Simulation summary

rock-salt yttrium nitride (Fm-3m), C_N center, growth conditions most conducive to defect formation by r²SCAN with HSE06 band edges -> formation energy with the Fermi level at midgap 1.12 eV
magnesium cadmium oxide MgCdO2 (R-3m), Cd_i center by DD-RSH-CAM (remark: further charges may be stable) -> (2+/0) CTL above the VBM 3.28 eV, (2+/0) CTL below the CBM 0.76 eV
SrZr(PO4)2 (P-1), interstitial Zr by r²SCAN with HSE06 band edges -> no-phonon line energy for hole trapping by the defect in charge state +3 3.07 eV, lattice reorganization energy λ (h⁺ capture, initial q = +3) 1.27 eV, average phonon energy for hole capture in charge state +3 69 meV, lower bound on the Huang–Rhys factor S for hole capture in charge state +3 18.3, classical NMP hole-capture barrier (initial charge state +3) 0.64 eV, peak emission energy Eem for hole capture at charge +3 (if radiative) 1.80 eV
La-Rh-Ga compound La2Rh2Ga (Cmce), (110) facet, outermost layer Ga, subsurface LaRh and, on the other side, outermost layer LaRh, subsurface LaRh by DFT (r2SCAN) -> mean surface energy γ 1.06 J/m2, mean tensile surface stress τ (in-plane average) 0.9 N/m